{"formula": "individual Mn atom on the (10-10) surface of Ru", "xc": "RPBE", "remark": "the same calculation in r2SCAN+rVV10 missed its lab check on metal adatoms; the program warned about an electronic state; the slab's magnetism may be an artefact", "adsorption energy relative to the free atom (negative = bound) [eV]": -3.393}
{"formula": "fluorinated bixbyite In2O3(111), with 10.1 F per nm²", "case": "recoil ejection of InF from the surface, kick along the outward normal to the group InF as a whole with ligands that it shared with its neighbours, which has 2 In-O, 3 In-F and 1 F-In bonds to the surface and whose In lies 1.32 Å below the highest atom, 1.78 nm² cell at 0 K, one trajectory after a recoil of 11.77 eV, the departing fragment being the kicked atoms with any ligands that hung on them, less any that have broken away", "xc": "r2SCAN molecular dynamics", "surface-ward force on the departing fragment at 14.14 fs [eV/Å]": 3.66, "surface-ward force on the departing fragment at 26.03 fs [eV/Å]": 3.28, "surface-ward force on the departing fragment at 41.62 fs [eV/Å]": 3.02, "surface-ward force on the departing fragment at 57.14 fs [eV/Å]": 2.92, "surface-ward force on the departing fragment at 75.17 fs [eV/Å]": 1.85, "surface-ward force on the departing fragment at 95.58 fs [eV/Å]": 2.39}
{"formula": "YAG (Y3Al5O12)", "sg": "Ia-3d, no. 230", "case": "iron at an interstitial site", "xc": "HSE", "remark": "a lower state may be missing; this method missed its lab check on levels", "emission linewidth at room temperature for electron capture by the +3 charge state [eV]": 0.75}
{"formula": "IrSi", "sg": "Pnma, no. 62", "case": "zirconium atom occupying a silicon lattice site", "xc": "RPBE on r2SCAN geometries", "remark": "not checked against measurements", "Zr impurity formation energy, referenced to bulk Zr and bulk Si [eV]": 0.78}
{"formula": "Hf–O rupture in Hf(OH)3–OTi(OH)3 by O–O-retaining H2O2 in aqueous medium (cluster model, doped or mixed HfO2)", "case": "3 further explicit waters, etchant at 1 mol/L, a path on which the metal first binds the new group", "xc": "PBE0-D3(BJ)/SMD//B3LYP-D4", "remark": "this method missed its lab check; includes the metal's uptake of water; the metal may hold too few waters; forms with a further bridge, which can be much lower, were left out", "G_rel of intermediate 3 (bond intact, new non-H2O ligand on metal, zero at separated reactants, 25 °C) [kJ/mol]": -29.7, "ΔG(TS4) vs. separated reactants (Hf–O cleavage, 25 °C) [kJ/mol]": 3.8, "product-complex free energy at 25 °C, referenced to the free reactants [kJ/mol]": -23.6}
{"formula": "amorphous InGaZnO4", "case": "Ga atom (bonded to 5 O; 3.29 Å from the defect) at an O vacancy (charge +2; the missing O was bonded to 2 In and 2 Ga; nearest metals In at 2.2 Å, Ga at 2.3 Å, Ga at 2.4 Å, In at 2.7 Å and Ga at 3.3 Å)", "xc": "LAK on r2SCAN geometries", "remark": "such values missed their lab check; a learned potential made the glass", "gallium-71 quadrupolar coupling C_Q [MHz]": 15.3}
{"formula": "(101)-oriented α-cristobalite SiO2 with a single-silanol surface concentration of 4.9 × 10¹⁴ cm⁻²", "case": "C atom (in C12H31GaN3; bonded to 3 H and C; C-C 1.51 Å) of reacted Ga(NEt2)3 (turned into C12H31GaN3 (with H from the slab, on O)), coverage 0.61 per nm²", "xc": "HSE06 ΔSCF on r2SCAN+rVV10 geometries", "remark": "its lab check passed, but had no case like this; other products may be lower", "BE(C 1s) relative to E_vac of the surface prior to adsorption (single-line experimental calibration) [eV]": 291.18}
{"formula": "reaction SiIN(C(CH3)(NCH(CH3)2))(CH(CH3)2)* → SiN(C(CH3)(NCH(CH3)2))(CH(CH3)2)* + I* on Ni/Si-terminated NiSi(010) (axes b < a < c)", "xc": "RPBE//rev-vdW-DF2", "remark": "not checked against measurements; the surface itself rearranges; may include a sideways shift of the top layer, which this method favours", "reaction energy relative to isolated adsorbed species, without coadsorbate interactions [eV]": -0.97}
{"formula": "Ir(hfac)(CO)2 adsorbed on Ir(211) precovered with 2.2 Si per nm²", "case": "1.82 nm² cell, hfac: hexafluoroacetylacetonate", "xc": "r2SCAN+rVV10//rev-vdW-DF2", "remark": "the same calculation in rev-vdW-DF2 missed its lab check on clean surfaces; an adsorbed state may be short-lived; it binds differently on the clean surface", "adsorption energy penalty vs. the clean surface (positive = weaker binding) [eV]": 0.84}
{"formula": "amorphous In-Ga oxide (In:Ga = 1:2)", "case": "Ga atom (bonded to 5 O; 3.15 Å from the defect) at an O vacancy holding one H (charge -1; as H on metal; the missing O was bonded to 1 In and 2 Ga; nearest metals Ga at 1.6 Å, In at 1.7 Å, Ga at 2.1 Å, Ga at 3.2 Å and Ga at 3.8 Å)", "xc": "r²SCAN", "remark": "not checked against measurements; a learned potential made the glass; metals trap two of the electrons, and in HSE06 such forms are almost never as stable as charge +1; without the cell's charged background, about 0.2 eV higher per unit of positive charge; with the core hole its sign may differ", "initial-state Ga 1s core-level binding energy shift relative to the Ga average in the defect-free film [eV]": -0.24, "initial-state contribution to the Ga 1s binding energy shift, referenced to the same atom with no defect present [eV]": 0.02}
{"formula": "amorphous In-Ga-Zn oxide (In:Ga:Zn = 2:3:1)", "case": "O atom (bonded to 2 Ga and 1 Zn; 3.71 Å from the defect) at interstitial H (charge -1; as H on metal; nearest metals In at 1.7 Å, Zn at 2.7 Å, Zn at 2.9 Å, Ga at 3.3 Å and Ga at 3.8 Å)", "xc": "LAK on r2SCAN geometries", "remark": "such values missed their lab check; a learned potential made the glass; usually not the lowest form at this charge; includes a lasting rearrangement of the glass; the sign means little, as η is near 1", "¹⁷O C_Q [MHz]": 4.89}
{"formula": "a free-standing (111) film of 6 cation layers cut from polar orthorhombic (Pca21) HfO2", "case": "polar axis c, with 1 × (OH⁻ added on the positive face and H⁺ added on the negative face), doped with 2 N for O and 1 O vacancy per 45 Å² cell, dopants in the middle layers", "xc": "LDA on r2SCAN+rVV10 geometries", "remark": "not checked against measurements; the doped film is only metastable; sensitive to the arrangement of H; its sign can depend on which middle layer the dopants took", "ΔE_vac(doped) − ΔE_vac(undoped) with ΔE_vac taken as positive minus negative polar face [eV]": 0.11}
{"formula": "Cl-terminated Si(100)-(2×1) (one Cl per dimer atom)", "case": "Al atom (in C6H18AlN3; bonded to 3 N, and to Cl of the surface) of reacted Al(NMe2)3 (turned into C6H18AlClN3 (with Cl from the slab, on Si)), coverage 0.85 per nm²", "xc": "r2SCAN ΔSCF on r2SCAN+rVV10 geometries", "remark": "its lab check passed, but had no case like this; its calibration, in a metal, may not carry over; other products may be lower", "BE(Al 2p3/2) relative to E_vac of the surface prior to adsorption (single-line experimental calibration) [eV]": 78.17}
{"formula": "Mo(CO)6/β-Si3N4(0001) adsorption system, bare surface", "case": "coverage 0.67 per nm², intact", "xc": "RPA@PBEsol//r2SCAN+rVV10", "remark": "not checked against measurements; the surface is metastable, as it has a lower form; at best metastable, as a reacted form is lower in r2SCAN+rVV10", "binding energy to the surface (negative if bound) [eV]": -4.77}
{"formula": "NH2 adsorbed on C6H6-precovered Mo(321) with 1.2 C6H6 per nm²", "case": "1.67 nm² cell", "xc": "optB88-vdW//rev-vdW-DF2", "remark": "the same calculation in rev-vdW-DF2 missed its lab check on clean surfaces", "energy of formation from NH3(g) and H2(g) [eV]": -1.72}
{"formula": "TiAl", "sg": "P4/mmm", "case": "L10 structure, in compression along [110], other stresses relaxed", "xc": "r²SCAN", "remark": "past the first instability in r2SCAN", "smallest eigenvalue ρv² of the acoustic tensor under 14% compressive strain [GPa]": -5.5, "smallest eigenvalue ρv² of the acoustic tensor under 16% compressive strain [GPa]": -16.3, "smallest eigenvalue ρv² of the acoustic tensor under 18% compressive strain [GPa]": -27.5, "smallest eigenvalue ρv² of the acoustic tensor under 20% compressive strain [GPa]": -42.9, "smallest eigenvalue ρv² of the acoustic tensor under 30% compressive strain [GPa]": -188.2}
{"formula": "GaN", "case": "rhenium atom occupying a gallium lattice site, charge +3, spin 1/2, about Cs symmetry, nucleus: N with 1 Re at 1.87 Å and 3 Ga at 2.05 to 2.11 Å, 1.87 Å from the atom with the most spin, mean of 2 alike", "xc": "r2SCAN on HSE06 geometries", "quadrupolar coupling constant C_Q for nitrogen-14 [MHz]": -0.68, "N↑ − N↓ in the atom's Voronoi cell [electrons]": 0.050}
{"formula": "β-Ga2O3", "case": "lithium atom occupying a gallium lattice site, charge -1, spin 1/2, on the Ga site with 4 O at a mean 1.84 Å, about Cs symmetry, nucleus: Li with 4 O at 1.83 to 2.03 Å, part of the defect, 2.03 Å from the atom with the most spin", "xc": "r2SCAN on HSE06 geometries", "⁷Li isotropic hyperfine coupling constant [MHz]": -3.67, "⁷Li dipolar hyperfine coupling T (A∥ = a_iso + 2T) [MHz]": 2.54, "⁷Li quadrupolar coupling constant C_Q [MHz]": -0.15, "N↑ − N↓ in the atom's Voronoi cell [electrons]": -0.003}
{"formula": "H interstitial in amorphous In-Zn-O (In:Zn = 2:1)", "case": "mean over samples, Fermi level at the conduction band minimum, against ½H2", "xc": "HSE", "remark": "a learned potential made the glass; the activation energy is too high, to judge by measurements", "E_f + E_m (lowest formation energy, long-range migration barrier), q = +1 [eV]": -0.26}
{"formula": "IrH(PF3)3 + CH3CH2I → IrH(C2H5)I(PF3)3 (gas phase, oxidative addition)", "xc": "ωB97M-V//ωB97X-D3(BJ)", "ratio of the Eckart tunneling-corrected to the uncorrected rate constant for the highest TS at 100 °C": 1.2, "ratio of the Eckart tunneling-corrected to the uncorrected rate constant for the highest TS at 200 °C": 1.1, "ratio of the Eckart tunneling-corrected to the uncorrected rate constant for the highest TS at 300 °C": 1.1, "ratio of the Eckart tunneling-corrected to the uncorrected rate constant for the highest TS at 400 °C": 1}
{"formula": "ligand redistribution MoH(O)2Cl(g) + AlH3(g) → MoH2(O)2(g) + AlH2Cl(g)", "xc": "r2SCAN-D4//ωB97X-D3(BJ)", "remark": "not checked against measurements; one step's saddle wasn't found in DFT", "relative enthalpy ΔH of the singlet TS in step 1 of 2 at 298 K (separated reactants as zero) [kJ/mol]": -93.7}
{"formula": "sublimation 1/2 Ga2(C12H27O4Si)2(Me)4(s) → GaC14H33O4Si(g) (C12H27O4Si has SMILES CC(C)(C)O[Si]([O-])(OC(C)(C)C)OC(C)(C)C)", "case": "molecular crystal, space group Pnn2, 2 formula units per primitive cell, hypothetical packing copied from the Al analogue", "xc": "rev-vdW-DF2", "remark": "this method missed its lab check on differences between like compounds; this functional's sublimation energies depend on the pseudopotentials", "energy of sublimation in the static-lattice approximation [kJ/mol]": 152.4, "Δ_subH at 298 K (approximated by static Δ_subE − 2RT) [kJ/mol]": 147.5}
{"formula": "OH-terminated α-Al2O3(1-102) with terminal and bridging OH densities of 4.1 and 4.1 nm⁻², respectively", "case": "C atom (in C2H5S; bonded to 2 H, C and S) of reacted EtSH (split into C2H5S (on Al) and H (on O)), coverage 0.82 per nm²", "xc": "r2SCAN+rVV10", "remark": "other products may be lower", "d_C-H [Å]": 1.09, "C–C bond length [Å]": 1.52, "d_C-S [Å]": 1.84, "vertical offset Δz from the highest non-H atom of the pre-adsorption surface [Å]": 1.6}
{"formula": "CuAl2", "sg": "I4/mcm", "case": "randomly placed Zn atoms on Al sites, 6.2 per 100 lattice sites, or 9% of the Al sites, atoms at rest, averaged over directions", "xc": "r2SCAN + Kubo-Greenwood on PBEsol geometries", "remark": "may be somewhat high, as the method gives the perfect crystal a resistivity too", "residual resistivity ρ_0 [μΩ-cm]": 4.2, "residual resistivity per unit defect concentration [μΩ cm per % of sites]": 0.68}
{"formula": "amorphous Zr2Al2O7", "case": "one Ar atom, at one cell's bottleneck, in a ring of 4 Al, 1 Zr and 5 O atoms, centred 1.76 Å from the nearest atom of the undisturbed glass, closest contact Ar to O 2.34 Å, at the transition state", "xc": "r2SCAN+rVV10", "remark": "a learned potential made the glass; bonds of the glass change; a lower path may be missing", "argon partial charge from Bader analysis [e]": -0.05, "maximum displacement magnitude among the glass matrix atoms [Å]": 0.67, "distortion energy of the glass matrix [eV]": 2.63}
{"formula": "clean GaAs(110) slab", "case": "surface As atom (bonded to 3 Ga, and to Si of the adsorbate; 0.4 Å below the adsorbate-free surface's top heavy atom) beside reacted SiHCl3 (split into Cl2HSi (on As) and Cl (on Ga)), coverage 0.74 per nm²", "xc": "HSE06 ΔSCF on r2SCAN+rVV10 geometries", "remark": "its lab check passed, but had no case like this; other products may be lower", "As 3d5/2 chemical shift referenced to the substrate's own As 3d5/2 line [eV]": 0.53}
{"formula": "bare W(110)", "case": "C atom (in C4H10AlO; bonded to 3 H and C; one of 2 alike) of the adsorbed product of the step AlMe2(OiPr) → AlMe(OiPr)* + Me*, coverage 0.88 per nm²", "xc": "r2SCAN on r2SCAN+rVV10 geometries", "remark": "the product may have lower forms", "Bader charge on C in the ground state [e]": 0.03, "Bader atomic charge q(C) in the core-hole final state, hole charge counted [e]": -1.10, "Bader electrons gained by the adsorbate upon core-hole creation (overestimates the charge transfer)": 0.50}
{"formula": "monoclinic ZrO2", "case": "nitrogen atom occupying an oxygen lattice site complexed with a gallium atom occupying a zirconium lattice site, in its lowest form at each charge", "xc": "r²SCAN", "remark": "not checked against measurements", "relaxation volume at charge +4, Fermi level at the top of the valence band [Å³]": 5.6, "relaxation volume of the defect with charge +4, electron chemical potential at the CBM [Å³]": 6.1, "rate of change of the formation energy with equibiaxial tensile strain in (001), charge +4, Fermi level at the top of the valence band [meV/%]": -67, "slope of defect formation energy vs. tensile strain, uniaxial stress along [100], charge +4, Fermi level at the valence band edge [meV/%]": 65}
{"formula": "substitutional F at the O site in a-InGaZnO with In:Ga:Zn = 10:1:1", "case": "mean over sites", "xc": "r²SCAN", "remark": "a learned potential made the glass; not checked against measurements; the sites that gave a value needn't be typical; some of the neutral vacancies are shallow in r2SCAN, and may ionise in a larger cell", "Fermi level, counted upwards from the conduction band minimum, at which the ion takes two electrons and parts into a neutral O vacancy and a distant ion (charge +1) [eV]": 0.99}
{"formula": "Al(CH3)2Cl* → Al(CH3)Cl* + CH3* on Al-terminated Al3Ti(110) with 3.6 N(CH3)2 nm⁻² preadsorbed", "case": "1.4 nm² cell", "xc": "optB88-vdW//rev-vdW-DF2", "remark": "the same calculation in rev-vdW-DF2 missed its lab check on clean surfaces' barriers; an adsorbed state may be short-lived; the layer rearranges into a higher form than its reference, and a lower one may exist; no saddle, as the path falls straight to the products", "barrier along the proposed path, relative to the adsorbed reactant [eV]": 0.29}
{"formula": "O vacancy near the SiO2 interface on the polar faces of 4H-SiC (model 3)", "case": "3.8 Å into the amorphous SiO2 from interface 1, the Si face, (0001), of 4H-SiC against SiO2, at a site bonded to 2 Si", "xc": "HSE", "remark": "one site in one model; includes a wider rearrangement of the stack; the carrier is trapped on other atoms nearby; its rebonding leaves an atom further out short of a bond; not converged with the cell's size; this method missed its lab check", "U_eff (q = +1) [eV]": -1.04}
{"formula": "reaction AlH3(N(CH3)3)* → AlH2(N(CH3)3)* + H* on Al-terminated Al3Ta(110) precovered with 7.2 Br per nm²", "case": "1.4 nm² cell", "xc": "rev-vdW-DF2", "remark": "this method missed its lab check on clean surfaces' barriers; the layer has a lower arrangement that the search missed; the surface itself rearranges; may include a further rebuilding of the surface", "transition-state energy referenced to the vapor-phase reactant [eV]": -0.35}